short-circuited Mo(110)/Hf$_{0.5}$Zr$_{0.5}$O$_2$(001)/Mo(110) capacitor with a polar Pca2_1 film, 8 cation planes thick, ordered alloy, bcc Mo strained to fit the film, abrupt single-domain model, polarization counted from cubic fluorite, with 1/2 N added for each outermost cation at its top interface, polarized toward the top interface; r2SCAN+rVV10 (remark: not checked against measurements); polarisation perpendicular to the film for its central atomic structure at E = 0, relative to Fm-3m fluorite 55.3 μC cm⁻²; electric displacement at the centre of the film 55.1 μC cm⁻²; through-thickness strain in the middle of the film relative to bulk strained to the same in-plane lattice -0.1 %; mean bulk cation–anion polar displacement along the out-of-plane direction 0.29 Å
a shorted capacitor of wurtzite Al0.67Sc0.33N (0001) between Ru(0001) electrodes, 6 cation planes thick, ordered alloy with zigzag chains of the rarer cation, hcp Ru strained to fit the film, abrupt single-domain model; r2SCAN+rVV10 (remark: not checked against measurements; the film is so thin that its interfaces distort its middle); P$_⊥$ (E = 0, mid-film structure, vs. layered hexagonal) 108.3 μC cm⁻²; electric displacement at the centre of the film 110.3 μC cm⁻²; through-thickness strain in the middle of the film relative to bulk strained to the same in-plane lattice 0.3 %
short-circuited Pt(001)/PbTiO$_3$(001)/Pt(001) capacitor with a tetragonal P4mm film, 17 cation planes thick, ending in PbO, fcc Pt strained to fit the film, abrupt single-domain model; r2SCAN+rVV10 (remark: not checked against measurements); zero-field P$_⊥$ of the film-center structure 89.0 μC cm⁻²; electric displacement at the centre of the film 88.2 μC cm⁻²; through-thickness strain in the middle of the film relative to bulk strained to the same in-plane lattice -0.3 %; mean bulk cation–anion polar displacement along the out-of-plane direction 0.41 Å
a shorted capacitor of polar (Pca21) Hf0.5Zr0.5O2 (001) between Ti-ended TiN(111) electrodes, 8 cation planes thick, ordered alloy, rock-salt TiN strained to fit the film, abrupt single-domain model, polarization counted from cubic fluorite, with 1/2 O removed for each outermost cation at its top interface, polarized toward the top interface; r2SCAN+rVV10 (remark: not checked against measurements; the film became distorted at an interface); polarisation perpendicular to the film for its central atomic structure at E = 0, relative to Fm-3m fluorite 51.0 μC cm⁻²; electric displacement at the centre of the film 50.4 μC cm⁻²; through-thickness strain in the middle of the film relative to bulk strained to the same in-plane lattice 0.1 %; mean bulk cation–anion polar displacement along the out-of-plane direction 0.29 Å
a shorted capacitor of tetragonal (P4mm) BaTiO3 (001) between Pt(001) electrodes, 9 cation planes thick, ending in TiO2, fcc Pt strained to fit the film, abrupt single-domain model, polarity named as it started; r2SCAN+rVV10 (remark: not checked against measurements; the film is so thin that its interfaces distort its middle; the film lost most of its polarization as it relaxed; carriers spilled into the film in r2SCAN+rVV10, so barriers and fields reflect a pinned band edge, not the interface); zero-field P$_⊥$ of the film-center structure 1.9 μC cm⁻²; electric displacement at the centre of the film 1.7 μC cm⁻²
tetragonal (P4mm) BaTiO$_3$(001) sandwiched between IrO$_2$-terminated SrIrO$_3$(001) electrodes under short-circuit conditions, 17 cation planes thick, ending in BaO, cubic perovskite SrIrO3 strained to fit the film, abrupt single-domain model; r2SCAN+rVV10 (remark: not checked against measurements; a band edge is near the Fermi level in r2SCAN+rVV10, so carriers may spill into the film); zero-field P$_⊥$ of the film-center structure 18.5 μC cm⁻²; electric displacement at the centre of the film 17.3 μC cm⁻²
tetragonal (P4mm) KNbO$_3$(001) sandwiched between IrO$_2$-terminated SrIrO$_3$(001) electrodes under short-circuit conditions, 17 cation planes thick, ending in KO, cubic perovskite SrIrO3 strained to fit the film, abrupt single-domain model; r2SCAN+rVV10 (remark: not checked against measurements); zero-field P$_⊥$ of the film-center structure 20.8 μC cm⁻²; through-thickness strain in the middle of the film relative to bulk strained to the same in-plane lattice -1.3 %; mean bulk cation–anion polar displacement along the out-of-plane direction 0.14 Å
a shorted capacitor of polar (Pca21) ZrO2 (111) between Pt(111) electrodes, 6 cation planes thick, fcc Pt strained to fit the film, abrupt single-domain model, polarization counted from cubic fluorite; r2SCAN+rVV10 (remark: not checked against measurements); polarisation perpendicular to the film for its central atomic structure at E = 0, relative to Fm-3m fluorite 30.7 μC cm⁻²; electric displacement at the centre of the film 30.4 μC cm⁻²; through-thickness strain in the middle of the film relative to bulk strained to the same in-plane lattice 0.0 %; mean bulk cation–anion polar displacement along the out-of-plane direction 0.17 Å